When the initial uptake of PH3 with no inhibitor on bare Si(100), with buckled dimers (p(2×2)) versus amorphous Si2N2O with 1.7 NH2, 3.4 OH and 3.4 NH per nm² (precursor at 10 Pa) is calculated with transition-state theory on r2SCAN+rVV10 (no better than guessing on published processes) (remark: this method missed its lab check on sticking probabilities; first steps on ideal surfaces, not a film's selectivity; one patch of a glass that a learned potential made; the limits are for a further step that takes 1 s or no time; the slab has a lower form; this approach missed its lab check on selectivity; uptake on bare Si may be too low), the lower bound for the base-10 logarithm of the ratio of uptake rates on clean, unterminated Si versus Si$_2$N$_2$O at 400 °C is 15.5, the lower bound for the base-10 logarithm of the ratio of uptake rates on clean, unterminated Si versus Si$_2$N$_2$O at 500 °C is 12.4, the lower bound for the base-10 logarithm of the ratio of uptake rates on clean, unterminated Si versus Si$_2$N$_2$O at 600 °C is 9.5, the upper bound on log10 of the ratio of the uptake rate on bare Si to that on Si$_2$N$_2$O at 400 °C is 18.5, the upper bound on log10 of the ratio of the uptake rate on bare Si to that on Si$_2$N$_2$O at 500 °C is 17.8 and the upper bound on log10 of the ratio of the uptake rate on bare Si to that on Si$_2$N$_2$O at 600 °C is 16.2.